r2SCAN predicts that an added argon atom in amorphous Ta₂N (in one cell, at the most stable site, with nearby atoms Ta 2.55, N 2.60, Ta 2.64, N 2.65, Ta 2.69, N 2.73, N 2.80, Ta 3.01, Ta 3.05, Ta 3.20 Å away) (remark: a most stable site has a host atom moved to another place, and a lower one may have been missed; a learned potential made the glass) has a vibrational frequency of Ar in the fixed host (lowest of three modes) of 175 cm⁻¹, a vibrational frequency of Ar in the fixed host (middle of three modes) of 243 cm⁻¹ and a vibrational frequency of Ar in the fixed host (highest of three modes) of 303 cm⁻¹.